With PET-MAD-S 1.6 (machine-learned potential), we obtain for CoNi3Si4 [R3] a cell volume per atom of 10.9 A^3/atom.

Calculations on Ga3PAs2 [Imm2] (-2.25% uniaxial strain along [001]) with HSE06@PBE yield a calculated bandgap energy of 1.32 eV.

Calculations on the titanium niobium oxide TiNbO4 [P-4m2, No. 115] with LDA yield a density of electronic states g(E) within roughly 0.2 eV on either side of the Fermi level of 0.788 states/eV per atom, a spin polarization ratio near the Fermi energy of 57.15 % and a largest local magnetic moment (spin contribution) of 0.411 μ_B.

Calculations on Sr2ScMnO5F [Pmmm, No. 47] with HSEsol (remark: not the ground state) yield a largest local magnetic moment (spin contribution) of 2.580 μ_B.

Calculations on the hafnium zirconium titanium nitride HfZrTiN3 [P3m1, No. 156] with PBE yield an a-axis lattice constant of 3.168 Å, a lattice parameter c of 7.711 Å, a density of 8.907 g cm⁻³, a mean distance to the closest neighbouring atom of 2.212 Å, a shortest Zr–neighbor distance in the first coordination shell of 2.266 Å and a distance from zirconium to the furthest atom in its first coordination sphere of 2.309 Å.

Calculations on Cs2PNO6 [Pm, No. 6] with SevenNet-0 (machine-learned potential) yield a cell volume per atom of 23.4 A^3/atom.

Calculations on PbFe2O4 [Cc] with WC yield a net spin moment of 0.00 μB per atom.

Calculations on a two-dimensional structure of ordered PbS0.25Se0.25Te0.5 with r2SCAN (remark: doubtful) yield a VBM depth below vacuum of 4.60 eV.